## Si DB backed by three C atoms near the 4H-SiC(0001)/Al₂O₃ interface, 0.8 Å into the 4H-SiC from interface 1, the Si face, (0001), of 4H-SiC against Al2O3, total charge 0, reaction: Si• + HCl → Si-Cl + H
r2SCAN+rVV10 results
remark: one path at one site in one model; the start was held apart, and is no minimum; the path dips below its end; not checked against measurements
reaction energy (final less initial state): -0.78 eV

## titanium mononitride (Fm3̄m), bismuth diffusion by exchange with a vacancy, on N's site, paired with a vacancy of N
optB86b-vdW on r2SCAN geometries results
remark: the same calculation in r2SCAN missed its lab check
activation energy of diffusion at a fixed vacancy concentration: 2.66 eV

## ordered Ga₀.₁₂₅Al₀.₈₇₅N (Cm), iridium at the aluminum position (IrAl), an ordered alloy, on the 4b site with 4 N neighbours at a mean 1.89 Å
r2SCAN with HSE06 band edges results
remark: spin-orbit coupling matters here, and is left out; less sure for a partly filled d or f shell; the host's gap may be too narrow
transition level above valence band (-1/-2): 4.41 eV
transition level below conduction band (-1/-2): 0.82 eV

## α-quartz GeO2 (P3121), Ti on Ge's site, charge +1, spin 1/2, about C1 symmetry, nucleus: Ge with 4 O at 1.71 to 1.85 Å, 1.85 Å from the atom with the most spin
DD-PBE0 on HSE06 geometries results
remark: a lower, rearranged state exists
quadrupole coupling eQVzz/h of ⁷³Ge: -65.0 MHz
net spin on the atom (in its Voronoi cell): -0.009 electrons

## H interstitial near the amorphous ZrO₂/amorphous Al₂O₃ interface, 1.6 Å into the amorphous ZrO2 from interface 2, bonded to 1 O at charge +1, bonded to 2 Zr at charge -1
TASK results
remark: one site in one model; the H stays a proton, with its electrons on the stack's own atoms; its depth differs with its charge; the same calculation in HSE06 missed its lab check
effective correlation energy U (charge 0): -2.96 eV

## wurtzite GaN doped with 16.7% Cr on the cation sites, stress-free, one quasi-random Ga40Cr8N48 cell, lowest unconstrained path found for polarization reversal in 48 formula units
r2SCAN+rVV10 results
remark: not checked against measurements
switching barrier: 120.1 meV per formula unit

## cubic yttria (Ia3̄), titanium at the yttrium position (TiY), on the Y site with 6 O neighbours at a mean 2.28 Å, net spin 0 μB at charge +1 and 1 μB at charge 0
HSE06 results
remark: the host also self-traps holes; such energies were too low in their lab check
vertical emission energy if radiative (hole capture at charge 0): 2.39 eV
vertical photoionization energy (hole release from charge +1): 4.91 eV

## amorphous HfO₂ on an amorphous Al₂O₃ substrate, Hf atom (bonded to 1 H at 1.98 Å and 5 O at 2.00 to 2.16 Å; bonded to the added H; 0.9 Å into the amorphous HfO2 from the interface) at interstitial H (charge -1; 2.3 Å into the amorphous HfO2 from the interface) in a stack
PBEsol ΔSCF on HSE06 geometries results
remark: atoms' shifts narrowly missed their lab check; one small model of the interface; the frozen core made Hf's shifts 21% too large in test molecules
core-level Hf 4f binding-energy shift (relative to the same atom without the defect): -0.56 eV
initial-state part of the Hf 4f shift (relative to the same atom without the defect): -0.46 eV
final-state (screening) part of the Hf 4f shift (relative to the same atom without the defect): -0.10 eV